Simulation summary

[r²SCAN] NbSi2 (space group P6_222), interstitial O atom, at 1 bar O2, assuming no compound formation (remark: not checked against measurements): log₁₀ solubility of O (O/host atomic ratio) at 400 °C = -2.0, log₁₀ solubility of O (O/host atomic ratio) at 800 °C = -3.0
[r2SCAN+rVV10 on rescaled r2SCAN geometries] Re (space group P63/mmc), interstitial O, under 1 bar of O2, if no compound forms (remark: the same calculation in r2SCAN missed its lab check on heats of solution): log₁₀ solubility of O (O/host atomic ratio) at 100 °C = -4.9, log₁₀ solubility of O (O/host atomic ratio) at 400 °C = -4.9, log₁₀ solubility of O (O/host atomic ratio) at 800 °C = -4.8